formula  space group  method  magnetic moment [μB/atom]
Ba2CeTaO5N  I4mm  HSE06  0.00